## In8As5Sb3 in Pm, No. 6
PBE results
E_f: -0.18 eV per atom

## Ga6N2As3Sb in P3m1, No. 156
LDA results
E_f: -0.08 eV per atom

## Ca2WReO6 in Fm-3m, No. 225
SCAN results
remark: doubtful: it includes the strain energy of another functional's geometry
E_f: -2.29 eV per atom

## NbVAsP in Imm2, No. 44
optB88-vdW results
remark: doubtful: it includes the strain energy of another functional's geometry
E_f: -0.66 eV per atom

## Pb3Si4C5Ge2 in Cm, No. 8
PBE results
remark: doubtful: it includes the strain energy of another functional's geometry
E_f: 0.51 eV per atom

## Ni2OSI2 in Pmm2, No. 25
optB88-vdW results
E_f: -0.64 eV per atom

## Hf3TiS8 in P2/m, No. 10
PBE+D3(BJ) results
E_f: -1.62 eV per atom

## NbRu3Al2 in P-3m1, No. 164
PET-OMat-S (machine-learned potential) results
E_f: -0.63 eV per atom